Computed values

According to PBEsol, a (11-20) film of YIr2O6 (about 10 Å thick (on the ordered crystal's own axes)) (remark: not the ground state) has an average DOS within approximately ±0.2 eV of the Fermi level of 0.449 states/eV per atom and a maximum spin magnetic moment on a single atom of 0.000 μB.

According to r2SCAN, a slab cut parallel to the (110) plane of Pd₃PtW₂ (around 9 Å in thickness, indices relative to the ordered structure's axes, outermost Pd exchanged for Cu) has an average DOS within approximately ±0.2 eV of the Fermi level of 0.487 states/eV per atom.

At the PBEsol level, Y3PtAl3Ge2 (space group P-62m) shows an average DOS within approximately ±0.2 eV of the Fermi level of 0.420 states/eV per atom, an arithmetic mean of the Voigt and Reuss shear moduli of 62.24 GPa, a VRH Young's modulus of 154.6 GPa, a single-crystal elastic constant C11 of 152.8 GPa, a single-crystal elastic constant C12 of 68.48 GPa and a single-crystal elastic constant C13 of 66.46 GPa.

At the LDA level, the (101̄0) face of Sn₃Rh₂IrSc₃ (space group #189) (19.2 Å slab) shows an average DOS within approximately ±0.2 eV of the Fermi level of 0.704 states/eV per atom.

At the LDA level, a slab cut parallel to the (001) plane of Al₅Se₈ (thickness of about 10 Å, with substitution of the outermost Se by Te) (remark: doubtful) shows an average DOS within approximately ±0.2 eV of the Fermi level of 0.252 states/eV per atom.

At the SOGGA level, the (110) face of Ni₃RuY₄ (space group #123) (9.5 Å slab) shows an average DOS within approximately ±0.2 eV of the Fermi level of 0.727 states/eV per atom.

At the BEEF-vdW level, the (100) face of Au₂SrP (space group #119) (4.3 Å slab) shows an average DOS within approximately ±0.2 eV of the Fermi level of 0.603 states/eV per atom.

At the r2SCAN level, the (101) face of Al₄Ti₂Hf (space group #139) (8.3 Å slab) shows an average DOS within approximately ±0.2 eV of the Fermi level of 0.744 states/eV per atom.